DFT results

At the DD-PBE0 on HSE06 geometries level, the complex formed by fluorine incorporated on the carbon sublattice and vanadium incorporated on the silicon sublattice in 4H-silicon carbide (P6_3mc, no. 186) (4H polytype, charge +1, spin 3/2, on the hexagonal site of C and the quasi-cubic site of Si, about C1 symmetry, nucleus: C with 3 Si at 1.85 to 1.86 Å and 1 V at 2.03 Å, 2.03 Å from the atom with the most spin) (remark: this charge is never the stable one; a state with opposed spins is lower; the ground state is unsure) shows a carbon-13 contact hyperfine coupling of -10.3 MHz, an anisotropic ¹³C HFC A_aniso (A∥ = A_iso + 2A_aniso) of 0.25 MHz and a net spin within the atom's Voronoi cell of -0.007 electrons.